compound; symmetry; functional; mixing energy relative to TaNi3 and NbNi3 in the I4/mmm structure [meV/atom]
Ni6NbTa; Cmmm, orthorhombic; MACE-MPA-0 (machine-learned potential); -3.675